With transition-state theory on optB88-vdW//r2SCAN+rVV10, we obtain for dicarbonyl(methylcyclopentadienyl)(nitrosyl)molybdenum adsorbed on bare Mo(110) (1.12 nm² cell) (remark: not checked against measurements; the adsorbed molecule has a nearly broken bond) an Arrhenius E_des for intact molecular desorption at 250 °C of 6.00 eV, a lg(k_des/s⁻¹), molecular desorption, T = 150 °C of -50.0, a lg(k_des/s⁻¹), molecular desorption, T = 250 °C of -36.3, a lg(k_des/s⁻¹), molecular desorption, T = 350 °C of -27.0 and a lg(k_des/s⁻¹), molecular desorption, T = 450 °C of -20.4. With binary-encounter-Bethe (BEB) theory on Hartree-Fock orbitals with an ωB97M-V threshold, we obtain for gaseous Nb(NtBu) (name: (tert-butylimido)niobium) (remark: not checked against measurements; Hartree-Fock's electronic state may differ from DFT's) a Maxwellian electron-impact ionization rate coefficient at Te = 2 eV of 2e-15 m³/s, a Maxwellian electron-impact ionization rate coefficient at Te = 3 eV of 9.2e-15 m³/s, a Maxwellian electron-impact ionization rate coefficient at Te = 5 eV of 4e-14 m³/s and a Maxwellian electron-impact ionization rate coefficient at Te = 10 eV of 1.6e-13 m³/s. With ωB97X-D3(BJ), we obtain for the reactant complex of the gas-phase reaction Hf(N(CH3)2)3Cp + Si(NH2)4 → Hf(NHSi(NH2)3)(N(CH3)2)2Cp + HN(CH3)2 (singlet; second reactant: a molecular model of an amino group; surface modeled: silicon nitride) an entropy change from the isolated reactants at 298 K and 1 bar of -254.8 J/(mol K), an additional inter-reactant Hf–N bond distance of 2.41 angstrom, a Mayer bond order for the additional inter-reactant Hf-N bond of 0.46, an additional inter-reactant N–Si bond distance of 1.98 angstrom, a Mayer bond order for the additional inter-reactant N-Si bond of 0.72 and a net charge of the first reactant fragment from Hirshfeld population analysis of -0.06 e. Calculations on the reaction of adsorbed Zn(C2H5) with adsorbed H to form adsorbed Zn and adsorbed C2H6 on Rh(111) with r2SCAN+rVV10//rev-vdW-DF2 (remark: this method puts whole depositions too far uphill; the slab's lower magnetic state isn't used) yield a reaction energy relative to isolated adsorbed species, without coadsorbate interactions of -0.06 eV. With ωB97M-V//ωB97X-D3(BJ), we obtain for the gas-phase dissociative ionization e⁻ + NHiPr → iPr⁺ + NH + 2 e⁻ (parent molecule: isopropylaminyl radical) (remark: not checked against measurements) a thermochemical threshold at 0 K of 10.56 eV. Calculations on Ga_Sn in free-standing monolayer 1T-SnS2 with DFT-HSE06 (remark: such sites, shapes and spins missed their lab check) yield a total spin magnetisation (q = 0) of 1 μ_B, a nearest-neighbour Ga–S distance in charge state 0 of 2.38 angstrom, a Bader charge on Ga (q = 0) of 1.40 e, a total spin magnetisation (q = -1) of 0.0 μ_B, a nearest-neighbour Ga–S distance in charge state -1 of 2.50 angstrom and a Bader charge on Ga (q = -1) of 1.42 e. Calculations on an O atom (in C6O6W; bonded to C; 4.3 Å above the adsorbate-free surface's top heavy atom; one of 4 alike) of reacted W(CO)6 (turned into C6H2NO6W (with NH2 from the slab, on Si)) on NH2/NH-terminated β-Si3N4(0001) with 6.0 NH2 nm⁻² and 6.0 NH nm⁻² (surface coverage 0.67 nm⁻²) with r2SCAN ΔSCF on r2SCAN+rVV10 geometries (remark: its lab check passed, but had no case like this; other products may be lower) yield an O 1s BE (vs. E_vac of the adsorbate-free surface, one-point calibration to experiment) of 537.23 eV. With rev-vdW-DF2, we obtain for the reaction SiCl2N(C(CH3)(NCH3))(CH3)* → Me-amd* + SiCl2* on Sc/Si-terminated ScSi(010) (axes c < a < b) (Me-amd: N,N'-dimethylacetamidinate) (remark: this method missed its lab check; the program warned about an electronic state; further bonds break past the saddle) an intrinsic activation energy of the surface step, from the adsorbed reactant of 0.19 eV. Calculations on polar orthorhombic (Pca21) ZrO2 with Er on 12.5% of the cation sites and compensating vacancies on 3.12% of the O sites (stress-free, one quasi-random Zr28Er4O62 cell) with DFT (LDA) (remark: not checked against measurements; a more distorted form of the stress-free polar phase is lower; 4f levels left out) yield a calculated E_gap (counting any defect levels) of 3.41 eV. Calculations on wurtzite AlN with 16.7% Lu on the cation sublattice ((0001) film, equibiaxial strain -1%, one SQS realization (Al40Lu8N48), lowest unconstrained path found for polarization switching in 48 f.u.) with DFT (LDA) (remark: not checked against measurements) yield a ferroelectric switching barrier of 78.6 meV per formula unit. Calculations on F-substituted bixbyite In2O3(111) (initially bare, 10.1 O nm⁻² replaced, 2 F for each) (1.78 nm^2 surface supercell) with rev-vdW-DF2//r2SCAN+rVV10 (remark: a rebuilt layer, which a real surface needn't reach) yield a vacuum level shift relative to the unmodified surface, referenced to the electrostatic potential deep in the slab of 1.28 eV. With r2SCAN+rVV10//rev-vdW-DF2, we obtain for the reaction Al(Me-amd)(CH3)* → Al(CH3)* + Me-amd* on Ru(10-11) (Me-amd: N,N'-dimethylacetamidinate) (remark: the same calculation in rev-vdW-DF2 missed its lab check) an intrinsic activation energy of the surface step, from the adsorbed reactant of 0.33 eV. Calculations on an In atom (bonded to 5 O; 3.06 Å from the defect) at an O vacancy holding one H (charge +1; as H on metal; the missing O was bonded to 2 In and 1 Zn; nearest metals In at 1.8 Å, Zn at 1.9 Å, In at 2.1 Å, In at 3.3 Å and Zn at 3.4 Å) in a-In–Ga–Zn–O with cation ratio In:Ga:Zn = 3:1:1 with HSE06 on r2SCAN geometries (remark: such values missed their lab check, which had only other elements; a learned potential made the glass; includes a lasting rearrangement of the glass; the sign means little, as η is near 1) yield a nuclear quadrupole interaction constant C_Q(¹¹⁵In) of -103 MHz. With ωB97X-D3(BJ), we obtain for the transition state of the gas-phase oxidative addition Ru(dmbd)(CO)2 + NH3 → RuH(dmbd)(NH2)(CO)2 (singlet path; dmbd: 2,3-dimethylbutadiene) a r(N–H) for the bond being broken of 1.67 angstrom, a N-H Mayer bond order (breaking bond) of 0.30, a forming Ru–N bond length of 2.15 angstrom, a forming-bond Ru-N Mayer BO of 0.63, a forming Ru–H bond length of 1.61 angstrom and a forming-bond Ru-H Mayer BO of 0.58. Calculations on the gas-phase dissociative ionization e⁻ + CH2C≡CH → C2H⁺ + CH2 + 2 e⁻ (parent molecule: propargyl radical) with ωB97M-V//ωB97X-D3(BJ) (remark: not checked against measurements) yield a thermochemical threshold at 0 K of 17.87 eV. Calculations on the gas-phase reaction Zn(guan)2 → Zn(guan) + guan (guan: N,N'-diisopropyl-2-dimethylamidoguanidinato) with a collision-limit estimate on ωB97M-V//PBE0-D3(BJ) (remark: not checked against measurements) yield an upper-bound log10 k(p→∞) at 200 °C, with k in s⁻¹ of -20.5, an upper-bound log10 k(p→∞) at 300 °C, with k in s⁻¹ of -13.1 and an upper-bound log10 k(p→∞) at 400 °C, with k in s⁻¹ of -7.9. With ωB97M-V/SMD//B3LYP-D4, we obtain for the third transition state (TS3) on the pathway in which HF2⁻ attacks Ge(OH)2F-OGe(OH)3 (a cluster representing GeO2) in water and cleaves its Ge–O bond (3 further explicit waters, etchant at 1 mol/L, associative path; at this point: H transfer) a Ge–O(leaving group) Wiberg bond index of 0.45, an IAO charge on the central Ge atom of 1.78 e and an IAO charge on the leaving O of -0.85 e. With scalar-relativistic MP2, we obtain for an isolated pair of neutral B and Pd atoms (lowest electronic state found, head-on collision, by centre-of-mass energy) (remark: not checked against measurements) a minimum approach distance at an energy of 3000 eV of 0.245 angstrom. With ωB97M-V//ωB97X-D3(BJ), we obtain for gaseous RhF5⁻ (anion of: rhodium pentafluoride) a 2S+1 (ground state) of 2. With r2SCAN+rVV10, we obtain for an inhibitor layer of hexanethiol (bound by HexSH → C6H13S* + ½ H2) on bare tungsten(110) (grafting density 0.7 molecules/nm², 1.48 nm² simulation cell) a mean surface-adsorbate S-W bond length of 2.42 angstrom, a mean net Bader charge of the largest adsorbed fragment per molecule of -0.63 e and a supercell dipole moment change from the uninhibited surface, positive when the positive end points to the vacuum of 0.72 e Å. With r2SCAN on r2SCAN+rVV10 geometries, we obtain for a surface O atom (bonded to 4 Mg, and to Al of the adsorbate; 0.3 Å above the adsorbate-free surface's top heavy atom) beside intact adsorbed AlMe2Cl on bare MgO(100) (coverage 0.71 per nm²) a ground-state Bader charge of O of -1.71 e and an atoms-in-molecules (AIM) charge on O with the core vacancy present and its charge counted of -0.99 e. Calculations on an isolated pair of neutral In and Bi atoms (lowest electronic state found, the interaction energy over the bare nuclei's repulsion) with scalar-relativistic r2SCAN (remark: not checked against measurements) yield a ratio of the interatomic potential to the unscreened nuclear Coulomb repulsion at 0.9 Å of 0.00863, a ratio of the interatomic potential to the unscreened nuclear Coulomb repulsion at 1 Å of 0.00610 and a ratio of the interatomic potential to the unscreened nuclear Coulomb repulsion at 1.1 Å of 0.00429. With DFT-r2SCAN, we obtain for an O atom (bonded to 3 Ga; to 4 Ga without the defect; 3.07 Å from the defect) at interstitial H (charge +1; as a hydroxyl; nearest metals Ga at 2.2 Å, Ga at 2.3 Å, Ga at 2.6 Å, Ga at 2.9 Å and Ga at 2.9 Å) in amorphous Ga2O3 (remark: such values missed their lab check; a learned potential made the glass; includes a lasting rearrangement of the glass) a ¹⁷O quadrupole coupling C_Q (eQV_zz/h) of 3.25 MHz and a η (EFG) of 0.40. Calculations on dissociative electron ionisation of an isolated InO(OH) molecule into In(OH)⁺, atomic oxygen and 2 outgoing electrons with ωB97M-V//ωB97X-D3(BJ) (remark: not checked against measurements) yield a thermochemical threshold at 0 K of 11.33 eV.